When an O atom (in O3Ru; bonded to Ru, and to In of the surface) of reacted RuO4 (split into O3Ru (on In and P) and O (on In and P)) on clean (110) surface of InP (surface concentration Γ = 0.68 nm⁻²) is calculated with r2SCAN ΔSCF on r2SCAN+rVV10 geometries (remark: its lab check passed, but had no case like this; other products may be lower; less sure, as electrons probably drifted into a level that the hole pulls down), the O 1s binding energy (referenced to the vacuum level of the adsorbate-free surface, calibrated to one measured line) is 535.07 eV.
We ran HSE06 ΔSCF on r2SCAN+rVV10 geometries on a surface O atom (bonded to 5 Mg, and to Cl of the adsorbate; 0.2 Å above the adsorbate-free surface's top heavy atom) beside intact adsorbed ClF3 on clean (100) surface of MgO (surface concentration Γ = 0.71 nm⁻²) (remark: its lab check passed, but had no case like this; at best metastable, as a reacted form is lower; less sure, as electrons probably drifted into a level that the hole pulls down) and found that its O 1s binding energy (referenced to the vacuum level of the adsorbate-free surface, calibrated to one measured line) is 535.03 eV and its O 1s chemical shift referenced to the substrate's own O 1s line is 1.34 eV.